formula; symmetry; method; electron effective mass along b [mₑ]; effective electron mass in the a direction [mₑ]; effective electron mass along c* [mₑ]
monoclinic Rb4AuI2Cl; P2/m; r2SCAN+rVV10; 0.40; 1.1; 7.5